First-principles data

Calculations on HfWS3Se (R3m) with HSE06+D3(BJ) yield a calculated band-gap energy of 0.0 eV. With r²SCANh, we obtain for triclinic MgP4O8 (P-1) a calculated band-gap energy of 1.7 eV.